First-principles data

compound; symmetry; case; method; remark; result
orthorhombic YCrO3; -; (100) in-plane biaxial strain of -2%; DFT-PBE; not the ground state; volume 10.9 Å³ per atom
Au2CuSn; P3m1; -; PET-OMat-S (machine-learned potential); without LO-TO splitting; highest zone-center phonon 193 cm⁻¹